First-principles data

In₇PAs₆ in #160 by HISS => average volume per atom 27.5 Å³ per atom
germanium carbide in #187 by TM => average volume per atom 12.0 Å³ per atom
TiMg₂ in #191 by EAM (force field) => elastic stiffness constant C44 10.69 GPa, Voigt-Reuss-Hill Poisson ratio ν_VRH 0.359, longitudinal sound velocity vl (polycrystalline) 6.391 km/s, polycrystalline shear wave velocity 2.998 km/s, θD^el 368.5 K
Sr₂SiGeO₆ in #225 by DFT-PBEsol => static dielectric constant κ 20.5
LiNbPtCd in #216 by DFT-PBEsol => hole conductivity effective mass (directional harmonic mean) 0.257 mₑ, Voigt–Reuss–Hill shear modulus 66.37 GPa, aggregate Young's modulus Y (VRH) 174.1 GPa, elastic stiffness constant C11 201.2 GPa, elastic stiffness constant C12 130.2 GPa
GeSi₃C₃Sn in #8, +0.5% (010) biaxial strain by DFT-r2SCAN => average volume per atom 14.0 Å³ per atom
calcium diazenide in #139 by GAM => ρλ perpendicular to the c-axis 14.52 10⁻¹⁶ Ω m², ρλ product along [001] 6.875 10⁻¹⁶ Ω m²
Li₃AsSe₄ in #215 by DFT-HSE06 => computed direct band gap 1.194 eV